Simulation summary

compound; space group; theory; reflectance (450 nm) [%]; reflectance (550 nm) [%]; reflectance (633 nm) [%]; reflectance (650 nm) [%]
TaNbInC; P-6m2, No. 187; r²SCAN; 49; 46; 46; 46
InSnF6; Fm-3m, No. 225; r²SCAN; 7; 15; 14; 14
La3Ru2Si4; C2/m, No. 12; r²SCAN; 44; 44; 46; 47
Y4SnN3; P63/mmc, No. 194; r²SCAN; 31; 36; 42; 43
TmCoSi2; Cmcm, No. 63; r²SCAN; 39; 38; 45; 47
Sc4RuIr2; R-3m, No. 166; r²SCAN; 40; 44; 48; 51
CaW2Si2C; P4/mmm, No. 123; r²SCAN; 47; 54; 51; 52
ScAuGa2; Cmcm, No. 63; r²SCAN; 56; 55; 56; 55
Zr4FePt; I422, No. 97; r²SCAN; 54; 59; 61; 62
PdTe2Se4; Cmmm; r2SCAN+rVV10; 71; 73; 77; 77
Ti3AgC; Pm-3m, No. 221; r²SCAN; 55; 55; 55; 53
Sc4AlC2Sb; P-6m2, No. 187; r²SCAN; 40; 49; 54; 55
Y2Cu7Zn3; P2/m; r²SCAN; 45; 69; 78; 79
Y7Ga3N2; Cmmm; r²SCAN; 52; 51; 53; 53
YMgAu2Ga2; P-3m1, No. 164; r²SCAN; 45; 38; 51; 55
YbTaH7; P21/m, No. 11; r²SCAN; 18; 20; 21; 20